formula & space group & method & volume [Å3/atom] \\
\hline
InGaAlP$_{3}$ (indium gallium aluminum phosphide) & P3m1 & DFT (PBEsol) & 21.9 \\
Ca-La-Ir-Cu compound CaLaIrCu & P3m1 & hybrid DFT (HSE06) & 24.8 \\